TiN(100) with Ta in place of one Ti atom 2.2 Å below the surface / BEEF-vdW on rescaled rev-vdW-DF2 geometries (remark: the same calculation in rev-vdW-DF2 missed its lab check on pure metals; reference state: run without spin, though it may be magnetic) / energy of segregation from the corresponding site 4.2 Å deep to this site (negative if favorable): 0.09 eV
NiAl(100) slab with one H atom substituted at the Ni site 1.4 Å below its Al-terminated surface, H off-centre in the vacancy, vacancy formation energy included / r2SCAN+rVV10 on rescaled rev-vdW-DF2 geometries (remark: the same calculation in rev-vdW-DF2 missed its lab check on pure metals; metastable, as the impurity lies lower away from the site; reference state: run without spin, though it may be magnetic) / energy of segregation from the corresponding site 4.3 Å deep to this site (negative if favorable): -0.23 eV